First-principles data

At the LAK + Boltzmann transport with a constant mean free path level, the Lu-Ag-Sn compound LuAgSn (P-62m) (r2SCAN structure) (remark: not checked against measurements) shows a transverse orbital magnetoresistance Δρ/ρ (averaged over three axes, with field times mean free path at 100 T nm) of 1.3 %, a transverse orbital magnetoresistance Δρ/ρ (averaged over three axes, with field times mean free path at 1000 T nm) of 72 %, a longitudinal orbital magnetoresistance Δρ/ρ (averaged over three axes, with field times mean free path at 100 T nm) of 0.41 % and a longitudinal orbital magnetoresistance Δρ/ρ (averaged over three axes, with field times mean free path at 1000 T nm) of 12 %.

At the PBEsol + Boltzmann transport with a constant mean free path level, B19 MgCd (r2SCAN structure, axes b < a < c) (remark: not checked against measurements) shows a transverse orbital magnetoresistance Δρ/ρ (averaged over three axes, with field times mean free path at 100 T nm) of 3.6 %, a transverse orbital magnetoresistance Δρ/ρ (averaged over three axes, with field times mean free path at 1000 T nm) of 80 %, a longitudinal orbital magnetoresistance Δρ/ρ (averaged over three axes, with field times mean free path at 100 T nm) of 1.7 % and a longitudinal orbital magnetoresistance Δρ/ρ (averaged over three axes, with field times mean free path at 1000 T nm) of 35 %.

According to r2SCAN + spin-orbit coupling + Boltzmann transport with a constant mean free path, the strontium nickel germanide SrNi2Ge (P63/mmc) (r2SCAN structure) (remark: not checked against measurements) has a transverse orbital magnetoresistance Δρ/ρ (averaged over three axes, with field times mean free path at 100 T nm) of 2.4 %, a transverse orbital magnetoresistance Δρ/ρ (averaged over three axes, with field times mean free path at 1000 T nm) of 45 %, a longitudinal orbital magnetoresistance Δρ/ρ (averaged over three axes, with field times mean free path at 100 T nm) of 0.47 % and a longitudinal orbital magnetoresistance Δρ/ρ (averaged over three axes, with field times mean free path at 1000 T nm) of 4.0 %.

According to r2SCAN + spin-orbit coupling + Boltzmann transport with a constant mean free path, the Hf-Rh-Sn compound HfRhSn (P-62c) (r2SCAN structure) (remark: not checked against measurements) has a transverse orbital magnetoresistance Δρ/ρ (averaged over three axes, with field times mean free path at 100 T nm) of 1.2 %, a transverse orbital magnetoresistance Δρ/ρ (averaged over three axes, with field times mean free path at 1000 T nm) of 50 %, a longitudinal orbital magnetoresistance Δρ/ρ (averaged over three axes, with field times mean free path at 100 T nm) of 0.72 % and a longitudinal orbital magnetoresistance Δρ/ρ (averaged over three axes, with field times mean free path at 1000 T nm) of 28 %.

According to r2SCAN + spin-orbit coupling + Boltzmann transport with a constant mean free path, TaNiP (Pnma) (r2SCAN structure, axes b < a < c) (remark: not checked against measurements) has a transverse orbital magnetoresistance Δρ/ρ (averaged over three axes, with field times mean free path at 100 T nm) of 6.5 %, a transverse orbital magnetoresistance Δρ/ρ (averaged over three axes, with field times mean free path at 1000 T nm) of 200 %, a longitudinal orbital magnetoresistance Δρ/ρ (averaged over three axes, with field times mean free path at 100 T nm) of 2.0 % and a longitudinal orbital magnetoresistance Δρ/ρ (averaged over three axes, with field times mean free path at 1000 T nm) of 26 %.

At the r2SCAN + spin-orbit coupling + Boltzmann transport with a constant mean free path level, γ′-Pt3Al (r2SCAN structure) (remark: not checked against measurements; the lattice has imaginary phonons at 295 K in one or more functionals) shows a transverse orbital magnetoresistance Δρ/ρ (averaged over three axes, with field times mean free path at 100 T nm) of 0.62 %, a transverse orbital magnetoresistance Δρ/ρ (averaged over three axes, with field times mean free path at 1000 T nm) of 29 %, a longitudinal orbital magnetoresistance Δρ/ρ (averaged over three axes, with field times mean free path at 100 T nm) of 0.40 % and a longitudinal orbital magnetoresistance Δρ/ρ (averaged over three axes, with field times mean free path at 1000 T nm) of 18 %.

At the PBEsol + Boltzmann transport with a constant mean free path level, the Mg-Pt compound Mg3Pt (P63/mmc) (r2SCAN structure) (remark: not checked against measurements) shows a transverse orbital magnetoresistance Δρ/ρ (averaged over three axes, with field times mean free path at 100 T nm) of 1.8 %, a transverse orbital magnetoresistance Δρ/ρ (averaged over three axes, with field times mean free path at 1000 T nm) of 37 %, a longitudinal orbital magnetoresistance Δρ/ρ (averaged over three axes, with field times mean free path at 100 T nm) of 0.82 % and a longitudinal orbital magnetoresistance Δρ/ρ (averaged over three axes, with field times mean free path at 1000 T nm) of 16 %.

At the r2SCAN + spin-orbit coupling + Boltzmann transport with a constant mean free path level, the Pd-Bi compound Pd3Bi (Pmma) (r2SCAN structure, axes c < b < a) (remark: not checked against measurements) shows a transverse orbital magnetoresistance Δρ/ρ (averaged over three axes, with field times mean free path at 100 T nm) of 2.7 %, a transverse orbital magnetoresistance Δρ/ρ (averaged over three axes, with field times mean free path at 1000 T nm) of 57 %, a longitudinal orbital magnetoresistance Δρ/ρ (averaged over three axes, with field times mean free path at 100 T nm) of 1.1 % and a longitudinal orbital magnetoresistance Δρ/ρ (averaged over three axes, with field times mean free path at 1000 T nm) of 16 %.